At the optB88-vdW//r2SCAN+rVV10 level, the reaction Ru(dmbd)(CO)3 → C9H9O3Ru* + H* (by C-H scission; Ru(dmbd)(CO)3 = tricarbonyl(2,3-dimethylbutadiene)ruthenium) at a full inhibitor layer of ethanol (bound by EtOH → C2H5O* + ½ H2; 5.7 per nm²), less one molecule per cell, on Ru(0001) (clean surface) (1.57 nm² cell) (remark: not checked against measurements; the inhibitors move aside, over an unknown barrier) shows a reaction energy from the separated reactants to the adsorbed products of 0.42 eV.